Simulation summary

Crystal, Symmetry, Case, Method, Remark, Energy of substitution [eV]
orthorhombic Ge2Si, No. 20, "Bi(Ge) (site 2 of 3), 1/32 substitution", DFT-PBEsol, -, 1.14
monoclinic Ga3PAsSb, No. 6, "Si(Ga) (site 6 of 6), 1/12 substitution", DFT-r2SCAN, doubtful, 1.49
trigonal Al8AsSb7, No. 156, "Sn(Sb) (site 2 of 7), 1/21 substitution", DFT-PBEsol, -, 1.06
hexagonal Y2RhSi3, No. 194, "Zr(Y) (next to 12 Si), 1/8 substitution", DFT-r2SCAN, -, 0.60
Li2Ag2TiS4, I-42m, "V substituting for Ti, 1 in 4", PET-OMat-S (machine-learned potential), -, 1.68
tetragonal Co5Sn7, No. 107, "Fe(Co) (9-fold site), 1/15 substitution", DFT-PBEsol, -, 0.43
CoPtPdCu, P4mm, "Li substituting for Cu, 1 in 8", r2SCAN+rVV10, doubtful: it includes the strain energy of another functional's geometry, -0.58
tetragonal Sr2PtNSb, No. 123, "In(Sb), 1/6 substitution", optB88-vdW, doubtful: it includes the strain energy of another functional's geometry, 1.24
hexagonal Zr5AlC2, No. 187, "Sn(Al), 1/4 substitution", DFT-PBEsol, -, -0.99
monoclinic Ba3Pt7B2, No. 12, "Ga(B), 1/6 substitution", DFT-PBEsol, -, 0.37
tetragonal zinc silicate, No. 122, "As(Si), 1/6 substitution", DFT-r2SCAN, -, 6.69
NaCl-type thorium monocarbide, -, "B(C), 1/16 substitution", DFT-r2SCAN, -, 1.15